First-principles data

- regular Si-O bond near the interface of nitrided SiO$_2$ on Si(001), 0.9 Å into the amorphous SiO2 from interface 1, total charge 0, reaction: among the atoms of Si-O + H2O, a step that breaks O-H and forms Si-O and O-H: DFT-HSE06 (remark: one path at one site in one model; a more direct path may be much lower; a higher saddle may be missing; not checked against measurements) ΔE$_{TS}$ vs. neutral site + H$_2$O(g) 2.09 eV
- O vacancy in the vicinity of the a-SiO$_2$/a-Al$_2$O$_3$ interface, 6.1 Å into the amorphous SiO2 from interface 1, total charge 0, reaction: among the atoms of Si-Si + H2O, a step that breaks O-H and forms Si-H: DFT-HSE06 (remark: one path at one site in one model; a more direct path may be much lower; may include a change elsewhere in the stack; the top is that of the reactants' approach, before the bond breaks; the bond breaks after this top; not checked against measurements) ΔE$_{TS}$ vs. neutral site + H$_2$O(g) -0.32 eV